DFT results

r2SCAN meta-GGA predicts that monoclinic (P21/c) Hf0.5Zr0.5O2 with Eu on 12.5% of the cation sites and compensating vacancies on 3.12% of the O sites (stress-free, one quasi-random Hf14Zr14Eu4O62 cell) (remark: not checked against measurements) has a smallest pseudocubic lattice constant of 5.188 Å, a middle pseudocubic lattice parameter of 5.239 Å and a longest pseudocubic lattice constant of 5.345 Å. DFT-LDA gives La:HfO2 in the antipolar Pbca phase, 6.25 cation% La, with compensating V_O on 1.56% of O sites (in-plane lattice fixed to the polar phase's (111) plane at +3% biaxial strain, most stable orientation of this phase, one Hf30La2O63 special quasirandom structure) (remark: not checked against measurements) a smallest pseudocubic lattice constant of 5.073 Å, a middle pseudocubic lattice parameter of 5.082 Å and a longest pseudocubic lattice constant of 5.255 Å. r²SCAN+rVV10 predicts that polar orthorhombic (Pca21) HfO2 with Sc on 6.25% of the cation sites and compensating vacancies on 1.56% of the O sites (clamped to the polar phase's (111) plane at +1% biaxial strain, in its own lowest orientation, one quasi-random Hf30Sc2O63 cell) (remark: not checked against measurements) has a smallest pseudocubic lattice constant of 5.035 Å, a middle pseudocubic lattice parameter of 5.079 Å and a longest pseudocubic lattice constant of 5.244 Å. DFT-LDA predicts that t-phase Hf0.75Zr0.25O2 (P42/nmc) with 12.5% Y (cation-site basis) and 3.12% compensating O vacancies (O-site basis) (fully relaxed, single Hf21Zr7Y4O62 SQS) has a smallest pseudocubic lattice constant of 5.051 Å, a middle pseudocubic lattice parameter of 5.052 Å and a longest pseudocubic lattice constant of 5.069 Å. DFT-LDA gives Pca2₁ HfO2 with 12.5% Y on cation sites, compensated by vacancies on 3.12% of O sites (in-plane lattice fixed to the polar phase's (001) plane at 0% biaxial strain, most stable orientation of this phase, one Hf28Y4O62 special quasirandom structure) (remark: not checked against measurements) a smallest pseudocubic lattice constant of 5.016 Å, a middle pseudocubic lattice parameter of 5.062 Å and a longest pseudocubic lattice constant of 5.188 Å. DFT-LDA gives Sn-doped Pbcn HfO2 (6.25 cat.% Sn) (in-plane lattice fixed to the polar phase's (001) plane at -2% biaxial strain, most stable orientation of this phase, one Hf30Sn2O64 special quasirandom structure) (remark: not checked against measurements) a smallest pseudocubic lattice constant of 4.878 Å, a middle pseudocubic lattice parameter of 5.082 Å and a longest pseudocubic lattice constant of 5.668 Å. r2SCAN meta-GGA predicts that Y/Ta-codoped HfO2 in the antipolar Pbca phase, 6.25 cation% Y and 6.25 cation% Ta (in-plane lattice fixed to the polar phase's (001) plane at 0% biaxial strain, most stable orientation of this phase, one Hf28Y2Ta2O64 special quasirandom structure) (remark: not checked against measurements) has a smallest pseudocubic lattice constant of 5.021 Å, a middle pseudocubic lattice parameter of 5.042 Å and a longest pseudocubic lattice constant of 5.255 Å. GGA-PBEsol predicts that Y,W:HfO2, orthorhombic Pbcn, 6.25% Y + 3.12% W on cation sites (fully relaxed, single Hf29Y2WO64 SQS) (remark: not checked against measurements) has a smallest pseudocubic lattice constant of 4.923 Å, a middle pseudocubic lattice parameter of 5.211 Å and a longest pseudocubic lattice constant of 5.725 Å. GGA-PBEsol gives tetragonal (P42/nmc) Hf0.25Zr0.75O2 with La on 6.25% of the cation sites and compensating vacancies on 1.56% of the O sites (stress-free, one quasi-random Zr23Hf7La2O63 cell) (remark: not checked against measurements) a smallest pseudocubic lattice constant of 5.105 Å, a middle pseudocubic lattice parameter of 5.105 Å and a longest pseudocubic lattice constant of 5.197 Å. GGA-PBEsol gives Y:Hf0.5Zr0.5O2 in the antipolar Pbca phase, 12.5 cation% Y, with compensating V_O on 3.12% of O sites (in-plane lattice fixed to the polar phase's (001) plane at -2% biaxial strain, most stable orientation of this phase, one Hf14Zr14Y4O62 special quasirandom structure) (remark: not checked against measurements) a smallest pseudocubic lattice constant of 4.971 Å, a middle pseudocubic lattice parameter of 5.141 Å and a longest pseudocubic lattice constant of 5.278 Å. DFT-LDA gives monoclinic (P21/c) Hf0.5Zr0.5O2 with Y on 9.38% of the cation sites and V on 9.38% of the cation sites (stress-free, one quasi-random Hf13Zr13Y3V3O64 cell) (remark: not checked against measurements) a smallest pseudocubic lattice constant of 5.062 Å, a middle pseudocubic lattice parameter of 5.132 Å and a longest pseudocubic lattice constant of 5.272 Å. DFT-LDA gives t-phase Hf0.25Zr0.75O2 (P42/nmc) with 6.25% Ga (cation-site basis) and 1.56% compensating O vacancies (O-site basis) (fully relaxed, single Zr23Hf7Ga2O63 SQS) (remark: not checked against measurements) a smallest pseudocubic lattice constant of 5.014 Å, a middle pseudocubic lattice parameter of 5.018 Å and a longest pseudocubic lattice constant of 5.098 Å.